DFT results

At the r²SCAN level, GaLa2Li2Pr4 (I4/mmm) shows a mass density of 5.49 g/cm³, an energy relative to the most stable decomposition products of 75 meV atom⁻¹ and a density of states at the Fermi level of 0.90 per eV per atom.
At the Boltzmann equation in PET-OMat, on a structure that the potential relaxed and DFT didn't level, CsF3Mn (Pm-3m) (temperature: 300, grain: 50) shows a κ_l,avg (grain size 50 nm, 300 K, MLIP-BTE) of 1.89 W/(m K).
According to r²SCAN, CuIrLiRhSn2Zr2 (R3m) (temperature: 600, carriers: holes, doping: 19) has an AMSET peak σS² along the most favorable axis divided by σS² along the least favorable axis at equal p-type doping and 600 K of 1.0, a peak p-type ZT at 600 K with an assumed lattice thermal conductivity of 2.25, a hole deformation potential of 1.5 eV and an ε_∞ used in AMSET of 21.4.
According to G₀W₀@HSE06, Ga2N2OZn (P3m1) (start: HSE06) has a smallest direct quasiparticle gap from G0W0 on top of HSE06 of 2.86 eV and a difference between the lowest direct and fundamental band gaps (E_dir − E_g) from G₀W₀ on top of HSE06 of 0.00 eV.
At the Boltzmann equation in r²SCAN+U level, Mg3O4V (R-3m) (remark: without scattering by spins) shows a lattice thermal conductivity anisotropy κ_max/κ_min at 300 K (r2SCAN+U, BTE) of 1.53, a lattice thermal conductivity along the least conductive direction at 300 K (BTE, r2SCAN+U) of 21.35 W/(m K) and a κ_l,avg at T = 300 K from r²SCAN+U of 28.9 W/(m K).
At the r²SCAN level, CaCeN2 (R-3m) shows a formation energy from the elements of -1.52 eV per atom.
According to r²SCAN+rVV10, the ordered GeSe0.5S0.5(110) surface (Pmc2_1) has a γ_surf of 0.41 J/m².
At the anisotropic Eliashberg theory in r²SCAN level, BC2V3 (Cmcm) (spin-orbit: if heavy) shows a T_c (anisotropic Eliashberg, r2SCAN, any SOC correction included) of 4.4 K.
According to r²SCAN, BiIn4Lu3Se2Te6 (R-3m) has a formation energy from the elements of -0.93 eV per atom.
According to r²SCAN, Co2ZnGa (I4/mmm) has a maximum local magnetic moment of 1.19 μB, a volume magnetization μ_0M of 0.00 T, an absolute spin polarisation at the Fermi level of 0.00 % and a magnetic energy difference ΔE = E_other − E_FM (lowest-energy other order) of -35 meV per magnetic atom.
At the r²SCAN+U+rVV10 level, BCCuF4O (R3m) shows a modulus of rigidity of 3 GPa and a modulus of elasticity of 9 GPa.
At the HSE level, BeNd2O4 (P2_1/c) (remark: 4f levels left out) shows a calculated direct band gap of 5.64 eV.